According to PBEsol on HSE06 geometries, the hafnium–lithium complex (Hf_Ga–Li_Ga) in β-Ga2O3 (charge 0, spin 1/2, on the Ga site with 6 O at a mean 2.00 Å and the Ga site with 6 O at a mean 2.00 Å, about C1 symmetry, nucleus: Ga with 4 O at 1.80 to 1.88 Å, 3.3 Å from the atom with the most spin) (remark: the isotropic part lacks core polarization) has an isotropic hyperfine parameter a(⁶⁹Ga) of -22.8 MHz and a ⁶⁹Ga anisotropic hyperfine parameter b (A∥ = a + 2b) of 0.66 MHz.
At the HSE06 level, tungsten at the gallium position in wurtzite GaN in P6_3mc (charge +1, spin 1, about C3v symmetry, nucleus: Ga with 4 N at 1.93 to 1.98 Å, 3.24 Å from the atom with the most spin, mean of 6 alike) (remark: the isotropic part lacks core polarization) shows an isotropic hyperfine parameter a(⁶⁹Ga) of 54.3 MHz and a ⁶⁹Ga anisotropic hyperfine parameter b (A∥ = a + 2b) of 2.65 MHz.
According to PBEsol on HSE06 geometries, O on As's site next to Te on As's site in zinc-blende GaAs in F-43m (charge +1, spin 1/2, about C1 symmetry, nucleus: Ga with 4 As at 2.45 Å, 4.05 Å from the atom with the most spin, the higher in isotropic coupling's size of 2 such) (remark: this charge is never the stable one; the isotropic part lacks core polarization) has an isotropic hyperfine parameter a(⁶⁹Ga) of 113 MHz and a ⁶⁹Ga anisotropic hyperfine parameter b (A∥ = a + 2b) of 4.49 MHz.
According to DD-PBE0 on HSE06 geometries, the nitrogen–vacancy complex (N_P–v_Ga) in zincblende GaP (charge -1, spin 1, about C3v symmetry, nucleus: Ga with 4 P at 2.34 to 2.37 Å, 2.34 Å from the atom with the most spin, mean of 3 alike) (remark: the isotropic part lacks core polarization) has an isotropic hyperfine parameter a(⁶⁹Ga) of -18.8 MHz and a ⁶⁹Ga anisotropic hyperfine parameter b (A∥ = a + 2b) of 0.91 MHz.